First-principles data

BaZnOTe (P6_3mc, hexagonal) by DD-RSH-CAM → calculated minimum direct band gap 3.386 eV
Ga7P3As3Sb (R3m, rhombohedral) by GFN1-xTB (tight binding) → Hill shear modulus 28.41 GPa, isotropic Young's modulus in the Voigt–Reuss–Hill (VRH) scheme 73.80 GPa, elastic stiffness c11 102.5 GPa, elastic stiffness c12 46.02 GPa, elastic stiffness c13 33.61 GPa, elastic stiffness c33 119.3 GPa
hR24-WB3 (R-3m) by PBEsol → elastic stiffness c33 476.0 GPa, elastic stiffness c44 278.1 GPa, Poisson's ratio (Voigt–Reuss–Hill average) 0.177, polycrystalline longitudinal sound velocity 7.991 km s⁻¹, transverse sound velocity vt of the polycrystalline aggregate 5.005 km s⁻¹, θD^el 786.4 K
Ca2TiO4 (I4/mmm, tetragonal) by PBEsol → elastic stiffness c33 283.9 GPa, elastic stiffness c44 81.41 GPa, Poisson's ratio (Voigt–Reuss–Hill average) 0.260, polycrystalline longitudinal sound velocity 8.493 km s⁻¹, transverse sound velocity vt of the polycrystalline aggregate 4.839 km s⁻¹, θD^el 694.7 K
SrTa2S5O (Cm, monoclinic), uniaxial [001] strain of -1% by HSE06 → calculated band gap Eg 2.1 eV
Cs2CaCdBi2 (P-4m2, tetragonal) by r2SCAN50 → calculated band gap Eg 2.6 eV
HfZrS3Se (Pm, monoclinic), uniaxial [001] strain of -2% by HSE06+D3 → cell length a 6.128 Å, b lattice parameter 3.685 Å, lattice parameter c 6.219 Å, crystal density 5.260 g/cm3, average nearest-neighbour interatomic distance 2.545 Å, smallest first-neighbour distance of sulfur 2.514 Å
ordered AlAs0.5Sb0.5 (P3m1, trigonal), (10-10) in-plane biaxial strain of -1.2% by LDA → strain energy Es 3.059 meV atom⁻¹, average of the two in-plane principal stresses (tension taken as positive) -1.634 GPa
VPd3 (Fmmm, orthorhombic) by r2SCAN → total magnetic moment per atom 0.3 μ_B/atom
NbHgI4 (C2/m) by HSE06+D3(BJ) → volume per atom 34 A^3/atom
Na2YSbO4 (P2/m, monoclinic) by PBEsol → volume per atom 14 A^3/atom
Hf2SSeTe2 (P3m1) by r2SCAN+rVV10 → Hill shear modulus 21.65 GPa, isotropic Young's modulus in the Voigt–Reuss–Hill (VRH) scheme 52.80 GPa, elastic stiffness c11 105.3 GPa, elastic stiffness c12 21.74 GPa, elastic stiffness c13 9.63 GPa, elastic stiffness c33 33.87 GPa